{"compound": "SiSn", "space_group": "Pmna, no. 53", "system": "(100) surface, 8.3 Å film with H-terminated surfaces", "method": "r²SCAN", "nucleus-to-nucleus film thickness excluding hydrogen atoms [Å]": 6.630, "d_min (non-H atoms only) [Å]": 2.356}
{"compound": "SiGe", "space_group": "C2/m, no. 12", "system": "(001) surface, 20.1 Å film with H-terminated surfaces", "method": "GGA-PBEsol", "remark": "doubtful: the cell's symmetry or starting geometry may have kept it from a lower structure", "nucleus-to-nucleus film thickness excluding hydrogen atoms [Å]": 18.70}